gas-phase reaction Ir(acac)(chd) + H2 → IrH(chd) + Hacac, acac: acetylacetonato, chd: 1,3-cyclohexadiene by transition-state theory on ωB97M(2)//ωB97M-V (remark: not checked against measurements; the saddle lies below the separated products; oxidative addition wasn't searched) -> log10(k′/s⁻¹), with k′ the pseudo-first-order rate constant at 100 Pa co-reactant and 200 °C -8.8, log10(k′/s⁻¹), with k′ the pseudo-first-order rate constant at 100 Pa co-reactant and 300 °C -6.6, log10(k′/s⁻¹), with k′ the pseudo-first-order rate constant at 100 Pa co-reactant and 400 °C -5.0
pair of neutral Li and N atoms in vacuum, state: lowest found, energy reference: free atoms by scalar-relativistic Hartree-Fock (remark: not checked against measurements) -> V(r = 1.2 Å) 3.699 eV, V(r = 1.3 Å) 2.076 eV, V(r = 1.4 Å) 1.093 eV, V(r = 1.5 Å) 0.539 eV
Cl + Ga(CH3)3 → HCl + Ga(CH2)(CH3)2 (abstraction, gas phase) by CCSD(T)//ωB97X-D3(BJ) -> ΔH_rxn at 298 K -14.0 kJ/mol
amorphous InGaZnO4 (cooled at 270 K/ps), Ga atom (bonded to 4 O; to 5 O without the defect; 2.34 Å from the defect) at an O vacancy holding one H (charge -1; as H on metal; the missing O was bonded to 2 In and 2 Ga; nearest metals Ga at 1.8 Å, Ga at 2.3 Å, In at 2.5 Å, Zn at 3.4 Å and In at 3.5 Å) by r2SCAN meta-GGA (remark: such values missed their lab check; a learned potential made the glass; the structure isn't a minimum in HSE06; it may ionize in a larger cell; metals trap two of the electrons, and in HSE06 such forms are almost never as stable as charge +1; includes a lasting rearrangement of the glass) -> ⁷¹Ga quadrupole coupling C_Q (eQV_zz/h) -22.5 MHz, EFG asymmetry parameter η 0.62
CaMgPb in Pnma, axes b < a < c by r2SCAN meta-GGA -> lattice parameter along the a axis 7.934 Å, unit-cell edge length b 4.727 Å, unit-cell edge length c 8.881 Å
a-Si3N4 slab terminated by NH2 (4.3 nm⁻²) and NH (4.3 nm⁻²), reaction N-H* + SiMe2(C2H4CF3)(NMe2) → N-SiMe2(C2H4CF3)* + HNMe2 (SiMe2(C2H4CF3)(NMe2) = (dimethylamino)dimethyl(3,3,3-trifluoropropyl)silane), in-plane cell area 1.16 nm² by optB88-vdW//r²SCAN+rVV10 (remark: r2SCAN+rVV10 missed its lab check on barriers; its edge-sharing tetrahedra may be unusually reactive; one patch of a glass that a learned potential made; the slab has a lower form) -> surface reaction barrier starting from the adsorbed state 1.36 eV, ΔE‡ relative to the separated reactants 0.30 eV
Pt in Fm-3m, cleavage through a sheet of Si on Pt sites in the (111) plane, 3.72 Si per nm² or 1 per 4 primitive cells of the plane, neutral cell, cut between atomic planes 2.27 Å apart by r2SCAN meta-GGA (remark: not checked against measurements; a lower, probably false magnetic state was set aside) -> relaxed W_sep (total for the two surfaces) 3.01 J m⁻²
the gas-phase ion-pair formation e⁻ + C3F8 → i-C3F7⁺ + F⁻ + e⁻, parent molecule: octafluoropropane by r²SCAN-D4//ωB97X-D3(BJ) (remark: not checked against measurements) -> minimum energy thermochemically required for the reaction at 0 K 11.56 eV
substrate-free brookite-type TiO2 film ((100) orientation, 10 cation layers), indexing cell: 9.2 × 5.4 × 5.1 Å, adsorbates: none by r²SCAN+rVV10 (remark: not checked against measurements) -> avg. bond length (cation layer no. 1 from the surface, top/bottom avg.) 1.852 Å, avg. bond length (cation layer no. 2 from the surface, top/bottom avg.) 1.941 Å, avg. bond length (cation layer no. 3 from the surface, top/bottom avg.) 1.943 Å, avg. bond length (cation layer no. 4 from the surface, top/bottom avg.) 1.943 Å, avg. bond length (cation layer no. 5 from the surface, top/bottom avg.) 1.943 Å
MoSi2 in I4/mmm, free-standing 0.77 nm diameter [001] nanowire, wire stoichiometry Mo9Si18, 27 atoms in the 1D unit cell, temperature 300 K, axial current flow by PBEsol on rescaled r²SCAN geometries (remark: not checked against measurements) -> ballistic-limit conductance (chemical potential shift Δμ = -0.2 eV) 6.59 G₀, ballistic-limit conductance (chemical potential shift Δμ = -0.1 eV) 7.21 G₀, ballistic-limit conductance (chemical potential shift Δμ = +0.1 eV) 4.87 G₀, ballistic-limit conductance (chemical potential shift Δμ = +0.2 eV) 4.61 G₀
gas-phase reaction Hacac → CH3CCC(CH3)O + H2O, Hacac: acetylacetone (enol) by transition-state theory on ωB97M(2)//PBE0-D3(BJ) with Lindemann falloff (remark: the same calculation in ωB97M-V missed its lab check on main-group rates) -> log10 of the first-order rate constant in s⁻¹ at 300 °C under 100 Pa of N2 -20.0
chlorine interstitial (Cl_i) in amorphous In-Zn oxide with In:Zn = 1:2, site-averaged, EF at the CBM, relative to ½Cl2 by HSE06 hybrid DFT (remark: a learned potential made the glass; not checked against measurements) -> E_f (q = -1) -0.56 eV
vacuum-separated HfO2 (001) slab containing 6 cation layers and constructed from the monoclinic structure (space group P21/c), relaxed in-plane lattice parameters, as-cut surface areas, clean surfaces by r²SCAN+rVV10 (remark: the same calculation in HSE06 missed its lab check; the k-mesh can miss a band edge) -> E_vac − E_VBM(bulk) averaged over both surfaces 8.05 eV
amorphous SiO2 with 4.1 Si-CH3 per nm², C atom (in a molecule with no bond to the surface; bonded to 3 C) of intact adsorbed benzaldehyde, coverage 0.69 per nm² by PBEsol ΔSCF on r²SCAN+rVV10 geometries (remark: not checked against measurements; one small patch, and a learned potential made the glass; at best metastable, as a reacted form is lower) -> core-level C 1s binding-energy shift (relative to C bonded to 3 C in gaseous benzaldehyde) -1.12 eV
polar orthorhombic (Pca2_1) Hf0.5Zr0.5O2, Al on 6.25% of cation sites, Y on 6.25% of cation sites, compensating O vacancies on 3.12% of O sites, 0 GPa, Hf14Zr14Al2Y2O62 quasirandom supercell, single configuration by HSE06 hybrid DFT (remark: not checked against measurements) -> ε∞ (mean) 4.40
diamond cubic Si in Fd-3m, S on Si's site next to interstitial O, charge +1, C1 symmetry, local vibrational mode: the highest of 2, an asymmetric Si-O-Si stretch by r2SCAN meta-GGA -> harmonic wavenumber shift Δν on substituting ¹⁸O for ¹⁶O at the defect's oxygen site -49.7 1/cm
zinc-blende SiGe, interstitial Hf atom, atomically ordered alloy, minimum-energy site along the migration pathway by r2SCAN meta-GGA (remark: not checked against measurements) -> minimum principal component of the elastic dipole tensor for q = 0 (positive = expansive) 7.0 eV, intermediate eigenvalue of the elastic dipole tensor in charge state 0 (positive for lattice expansion) 8.2 eV, largest eigenvalue of the defect force-dipole tensor at charge 0 (positive when the defect expands the lattice) 8.2 eV
pristine tungsten (100) surface, one impact of a neutral 25 eV He atom, incident along the normal, on a line that passes 1.27 Å from W at the top and 1.01 Å from W 1.5 Å below the top, slab at 0 K by r²SCAN molecular dynamics (remark: not checked against measurements; one trajectory, not a mean) -> KE of reflected He 21.46 eV, final-to-initial energy ratio of scattered He 85.8 %, He reflection angle (from the surface normal) 39 degrees, He scattering angle on reflection (0 = undeflected) 141 degrees
splitting of chemisorbed AlI4 into adsorbed AlI3 and an iodine adatom on Al-terminated θ-CuAl2(001) by harmonic transition-state theory on RPBE//rev-vdW-DF2 -> log10(k_rev/s⁻¹) at 300 °C, per site at unit coverages 9.2
clean (110) surface of molybdenum, trimethylindium adsorbed on a full inhibitor layer of butanethiol (bound by BuSH → C4H9S* + ½ H2; 5.9 per nm²), 1.54 nm² supercell, gas pressure 10 Pa by transition-state theory on rev-vdW-DF2//r²SCAN+rVV10 (remark: not checked against measurements; with estimated vibrations) -> log10 θeq of the intact molecule at 250 °C, neglecting reactions -9.6
formation of the MnF⁺/O⁻ ion pair in electron collisions with free MnOF molecules by CCSD(T)//ωB97X-D3(BJ) (remark: not checked against measurements) -> minimum energy thermochemically required for the reaction at 0 K 10.62 eV
reactant complex of the gas-phase reaction CH3CH2SH + Si(OH)3(Si(OH)3) → SiH(OH)3 + Si(OH)3(SCH2CH3), singlet; second reactant: a molecular model of an oxygen vacancy, which is an Si-Si bond; surface modeled: silica by ωB97X-D3(BJ) -> Si–S distance (bond formed in the reaction) 5.05 Å, Si-S Mayer bond order (bond formed by the reaction) 0.00
pair of neutral Mn and Sn atoms in vacuum, state: lowest found, energy reference: free atoms by scalar-relativistic CCSD(T) (remark: not checked against measurements) -> V(r = 0.8 Å) 377.9 eV, V(r = 1 Å) 162.3 eV, V(r = 1.1 Å) 107.7 eV, V(r = 1.3 Å) 46.97 eV, V(r = 1.4 Å) 31.17 eV, V(r = 1.5 Å) 20.45 eV
F/4H-SiC(0001) at a coverage of one F on every surface Si site, etch step (*C)3SiF + H(g) → Si-H-C, with the radical bridging the two atoms whose bond has parted (H• breaking the Si-C back bond, from the C side), A_cell = 0.98 nm² by r²SCAN+rVV10 (remark: on the hexagonally stacked one of this polytype's two terraces) -> highest occupied orbital energy of the initial slab on the absolute vacuum scale -8.52 eV, vacuum-aligned LUMO level of the starting slab -5.75 eV, slab HOMO energy vs. vacuum after reaction, with any gas-phase product removed -6.67 eV, E_LUMO − E_vac of the slab (after the step, any gaseous product desorbed) -5.80 eV